* CaCu₁₂ (C2/m), neutral C interstitial, 26-atom cell: r2SCAN+D4 DOS within ~0.4 eV of EF 0.324 states/eV per atom
* Au₆AgSn₈ (R3̄): r2SCAN+SOC DOS within ~0.4 eV of EF 0.389 states/eV per atom
* discandium carbide (P3̄m1): TM DOS within ~0.4 eV of EF 0.792 states/eV per atom
* La₅CoIn (P4/mmm): SG4 DOS within ~0.4 eV of EF 1.154 states/eV per atom
* beta-diniobium carbide, Si-for-Nb substitution, 1 in 18: r²SCAN DOS within ~0.4 eV of EF 0.410 states/eV per atom
* TaPt₃Se₈ (P3̄m1): optB88-vdW DOS within ~0.4 eV of EF 0.254 states/eV per atom
* Pt₈Si (I4/mmm): SOGGA DOS within ~0.4 eV of EF 0.869 states/eV per atom
* Ti₄AlC₂S (P6̄m2), neutral vacancy on the Al sublattice, 32-atom cell: HSE06 DOS within ~0.4 eV of EF 0.313 states/eV per atom
* delta3-molybdenum mononitride, Pd-for-Mo substitution (site 1 of 2), 1 in 16: optB88-vdW DOS within ~0.4 eV of EF 0.402 states/eV per atom
* Sc6BiO12 (R-3), neutral Sc vacancy, 38-atom cell: r²SCAN (remark: doubtful: the cells may differ in a second way, such as a distortion that only some of them made, so their differences needn't come from the stated change) DOS within ~0.4 eV of EF 0.321 states/eV per atom
* Mg2Hf2Pt3 (R-3m), Zr substituting for Hf, 1 in 8: GGA-PBEsol DOS within ~0.4 eV of EF 0.471 states/eV per atom
* Ca₄IrZn (C2/c): LDA DOS within ~0.4 eV of EF 0.602 states/eV per atom
* La₂Fe₂GeSi (P4mm), Ga-for-Si substitution, 1 in 4: r²SCAN DOS within ~0.4 eV of EF 0.844 states/eV per atom
* NbO (Pm-3m), Rh substituting for Nb, 8.33% Rh: LDA DOS within ~0.4 eV of EF 0.490 states/eV per atom, net μ_spin per cell 0.000 Bohr magnetons, highest spin moment of any atom 0.000 Bohr magnetons
* RuRh₂Al₃ (P4/mmm): optB86b-vdW DOS within ~0.4 eV of EF 0.308 states/eV per atom
* Y₃Ru₂Al₉ (Immm): TPSS DOS within ~0.4 eV of EF 0.412 states/eV per atom